Computed values

alpha-tin(II) oxide, defect pair of a missing O atom and a Na atom occupying a Sn lattice site, in the q = +1 charge state; r2SCAN meta-GGA (remark: such values missed their lab check, which had only other elements); initial-state Sn 3d core-level shift (CLS) in binding energy vs. pristine bulk, mean over 2 atoms 2.9 Å from the defect centre 0.26 eV; initial-state ΔBE(Sn 3d) vs. defect-free crystal (single atom at r = 3.2 Å from defect center) 0.27 eV; initial-state Sn 3d core-level shift (CLS) in binding energy vs. pristine bulk, mean over 2 atoms 3.7 Å from the defect centre 0.04 eV; tin 3d initial-state core-level shift (CLS) in binding energy with respect to the pristine crystal, for the one atom with the lower value among 2 inequivalent types 3.9 Å from the center of the defect 0.10 eV; initial-state chemical shift of the tin 3d binding energy, referenced to the perfect lattice, for the atom with the higher value of 2 distinct kinds lying 3.9 Å from the centre of the defect 0.16 eV; tin 3d initial-state core-level shift (CLS) in binding energy with respect to the pristine crystal, for the one atom with the lower value among 2 inequivalent types 4.7 Å from the center of the defect -0.04 eV
non-crystalline In–Ga–Zn oxide with [In]:[Ga]:[Zn] = 3:2:1, Zn atom (bonded to 4 O; to 5 O without the defect; 2.21 Å from the defect) at an O vacancy (charge 0; the missing O was bonded to 1 In, 1 Ga and 2 Zn; nearest metals In at 1.7 Å, Zn at 1.9 Å, Zn at 2.2 Å, Ga at 2.6 Å and In at 3.6 Å); r2SCAN meta-GGA (remark: not checked against measurements; a learned potential made the glass; includes a lasting rearrangement of the glass; with the core hole its sign may differ); Zn 1s XPS binding energy shift (initial-state approximation) referenced to the mean of all Zn sites in the defect-free film 0.40 eV; initial-state chemical shift of the Zn 1s XPS binding energy from the same atom's defect-free value 0.49 eV
reaction HI* → H* + I* on Si-terminated MnP-type RhSi(011) (axes b < a < c) precovered with 8.8 I per nm², slab area 1.58 × 10⁻¹⁴ cm² per cell; r2SCAN+rVV10//rev-vdW-DF2 (remark: the same calculation in rev-vdW-DF2 missed its lab check on clean surfaces' barriers; the layer rearranges into a higher form than its reference, and a lower one may exist; the barrier may be too high, as the path starts above the reactants' lowest state; the barrier may be too low, as DFT didn't follow the whole path); Ea,rev (from separately adsorbed products) 1.00 eV
Al8SbAs7 in F-43m, Ge on Sb's site, an ordered alloy, in the growth that favours it most, with chemical potentials relative to the elements of 0 eV for Ge and -0.54 eV for Sb; r2SCAN with HSE06 band edges (remark: not checked against measurements); defect formation energy ΔHD,q (q = 0, EF = EV) 0.87 eV; defect formation energy ΔHD,q (q = -1, EF = EV) 1.08 eV; defect formation energy at mid-gap 0.26 eV
interstitial H near the interface of HfO2 on GaN(0001), 5.1 Å into the GaN from interface 2, the N face, (000-1), of GaN against HfO2, bonded to 1 N at charge +1, bonded to 3 Ga at charge -1; HISS (remark: one site in one model; shallow levels aren't counted); most stable defect charge state with the Fermi energy at the valence-band maximum of GaN 1 e; q (EF at GaN CBM) -1 e
hydroxylated hexagonal La2O3(0001), with 10.0 OH per nm², etch step *La + *OH + HCl(g) → *La-Cl + H2O(g) (HCl turning OH into H2O), 1.20 nm² cell; RPBE//r2SCAN+rVV10 (remark: not checked against measurements; includes a rearrangement after desorption; the surface has many forms, and lower ones may exist; the surface is metastable, as it has a lower form); desorption energy of the gas-phase product -0.04 eV
intermediate of the gas-phase ligand exchange MgCp2 + AlH3 → MgHCp + AlH2Cp, singlet spin state, old bonds retained alongside the new; PBE0-D3(BJ)//ωB97X-D3(BJ) (remark: not checked against measurements); enthalpy relative to the separated reactants at 298 K -94.5 kJ/mol
adsorbate-free Ir(111), band of the rock of CH3 bonded to N (the 2nd highest in wavenumber of 4 such; one mode per cell) at the reacting site after the step Hf(NMe2)4 → Hf(NMe2)3* + NMe2*, computational cell 1.0 nm² in area; r2SCAN+rVV10 (remark: not checked against measurements; the product may have lower forms); IIR per cell (E ⊥ surface) 0.4 km/mol
m-zirconium(IV) oxide, defect pair of a missing O atom and a La atom occupying a Zr lattice site, charge -2, spin 1/2, on the O site with 3 Zr at a mean 2.09 Å, about C1 symmetry, nucleus: Zr with 7 O at 2.11 to 2.26 Å, 3.27 Å from the atom with the most spin; HSE06 hybrid DFT; net spin within the atom's Voronoi cell 0.152 electrons; s contribution to the site's PAW-sphere spin magnetisation 0.012 electrons; spin-up minus spin-down p occupation in the atom's PAW sphere 0.001 electrons; d contribution to the site's PAW-sphere spin magnetisation 0.102 electrons; f-orbital spin population in the atom's PAW sphere 0.001 electrons
α-cristobalite SiO2(101) with 4.9 single silanols per nm², reaction Si-O-H* + AlMe3 → Si-O-AlMe2* + CH4 (next cycle's ligand exchange; following O-H* + SiCl4 → O-SiCl3* + HCl and then O-SiCl3* + H2O → O-SiCl2(OH)* + HCl and then O-SiCl2(OH)* + H2O → O-SiCl(OH)2* + HCl and then O-SiCl(OH)2* + H2O → O-Si(OH)3* + HCl; the grafted Si is bonded to one O of the surface), 1.63 nm² cell; r2SCAN+rVV10; ΔZPE (adsorbed reactants → transition state) -0.09 eV; ZPE correction to the TS energy (relative to separated reactants) -0.03 eV; ΔE_ZPE for reactant adsorption before reaction 0.07 eV; ZPE contribution to ΔE_rxn (separated products relative to separated reactants) 0.06 eV
Ge(100)-(2×1) slab with one OH at the same end of every dimer in a row and one H at the opposite end, C atom (in CHO; bonded to H and O, and to O of the surface) of reacted CO (turned into CHO2 (with OH from the slab, on Ge)), areal coverage of 0.78 per square nanometer; HSE06 ΔSCF on r2SCAN+rVV10 geometries (remark: other products may be lower; less sure, as electrons probably drifted into a level that the hole pulls down); EB(C 1s) (adsorbate-free surface E_vac = 0, calibrated to one experimental line) 293.13 eV
Pd2Si in P-62m, Li migration by the vacancy mechanism, on Pd's site, paired with a vacancy of Pd; r2SCAN meta-GGA; Bader charge on Li at the saddle point 0.87 e; local magnetic moment on Li in the transition state 0 μB; relaxation volume at the saddle point 5.1 Å³; minimum Li-Si distance at the transition state 2.64 Å; minimum Li-Pd distance at the transition state 2.73 Å
amorphous Ga-Zn oxide (Ga:Zn = 1:2), Zn atom (bonded to 4 O; 3.70 Å from the defect) at an O vacancy holding one H (charge -1; as H on metal; the missing O was bonded to 4 Zn; nearest metals Zn at 1.7 Å, Zn at 2.0 Å, Zn at 2.3 Å, Zn at 2.7 Å and Zn at 3.3 Å); LAK on r2SCAN geometries (remark: such values missed their lab check; a learned potential made the glass; it may ionize in a larger cell; metals trap two of the electrons, and in HSE06 such forms are almost never as stable as charge +1; includes a lasting rearrangement of the glass); ⁶⁷Zn C_Q 29.4 MHz
a-In-Ga-O (cation ratio In:Ga = 2:1), In atom (bonded to 5 O; 3.42 Å from the defect) at interstitial H (charge +1; as a hydroxyl; nearest metals Ga at 2.3 Å, In at 2.4 Å, Ga at 2.6 Å, In at 3.0 Å and In at 3.4 Å); r2SCAN meta-GGA (remark: such values missed their lab check, which had only other elements; a learned potential made the glass); C_Q(¹¹⁵In) -130 MHz; quadrupole asymmetry parameter η 0.56
β-Si3N4(0001) with 6.0 NH2 and 6.0 NH per nm², band of the free N-H stretch of hydrogen-bonded NH2 bonded to Hf and Si (the higher in wavenumber of 2 such; one mode per cell) at the reacting site before the step N-H* + N-Hf(NH2)3* → (N)2Hf(NH2)2* + NH3 (earlier: HfCl4 binds at N-H and loses Cl as HCl, then NH3 replaces the grafted group's Cl with NH2, releasing HCl (three times)), 1.5 nm² cell; rev-vdW-DF2 (remark: not checked against measurements); IIR per cell (E ⊥ surface) 2.6 km/mol
outward diffusion of Cl at the Cu(100) surface, 1.7 Cl atoms/nm², from its most stable site 2.15 to 4.3 Å deep to that on the surface; RPBE + harmonic transition-state theory on rescaled rev-vdW-DF2 geometries and vibrations (remark: not checked against measurements; metastable, as a structure with a displaced host atom lies over 1 eV lower; a lower route may have been missed; the saddle leads to a state with a displaced host atom); log10 k (k in s⁻¹) at 200 °C 12.0; log10 k (k in s⁻¹) at 300 °C 12.1; log10 k (k in s⁻¹) at 400 °C 12.2